Computed values

compound & space group & method & result \\
\hline
Ir4 Mn1 Sc3 & #123 & r²SCAN & ΔE_f -0.9 eV per atom \\
O4 Pb1 Te1 & #15 & r²SCAN & shear modulus of elasticity 66.8 GPa; Young's modulus 163 GPa; ν 0.22; ρ_calc 8.20 g cm⁻³; bulk modulus 93.4 GPa; A_U 1.4 \\
ordered TlCd0.5Zn0.5F3 & #123 & r²SCAN & average Bader volume per Tl atom 26.4 Å³; average Bader volume per Cd atom 13.3 Å³; average Bader volume per Zn atom 8.8 Å³; average Bader volume per F atom 13.6 Å³ \\
Ag1 Ba2 O6 Pt1 & #87 & r²SCAN & second-order elastic constant C11 158 GPa; second-order elastic constant C12 62.2 GPa; second-order elastic constant C13 82.7 GPa; second-order elastic constant C33 133 GPa; second-order elastic constant C44 23.2 GPa; second-order elastic constant C66 40.5 GPa \\
La1 Mn1 O1 Te2 & #12 & r²SCAN & magnetic moment per atom 0.8 μ_B/atom \\
Cl4 Hg1 U1 & #15 & r²SCAN+rVV10 shifted to the HSE06 gap & refractive index nearly perpendicular to (100) at a wavelength of 589 nm 2.02; real part of the refractive index for E ∥ b at 589 nm 2.07; n(589 nm) at 8° from c 2.12 \\
Au1 Ir4 La8 & #166 & r²SCAN & average partial charge on lanthanum by Bader partitioning 1.19 e; average partial charge on iridium by Bader partitioning -2.02 e; average partial charge on gold by Bader partitioning -1.42 e \\
Cu2ZrTeSe2 & C2/m & r²SCAN & d_NN(Cu–Se) 2.44 Å; d_NN(Zr–Se) 2.55 Å; d_NN(Cu–Te) 2.57 Å \\